Q: What does r2SCAN meta-GGA give for Cu$_3$KNa$_2$P$_2$ in R-3m?
A: The net moment is 0.00 μB per atom.

Q: What does r2SCAN+rVV10 give for ordered Cs$_{0.5}$K$_{0.5}$InF$_3$ in Cm?
A: The net moment is 0.00 μB per atom.

Task: estimate the r2SCAN+rVV10 result for Ba$_9$La$_2$S$_{12}$ in C2/m.
Answer: net moment 0.00 μB per atom

Task: estimate the r2SCAN+U result for Ca$_2$Fe$_{10}$O$_{17}$ in P321.
Answer: net moment 0.00 μB per atom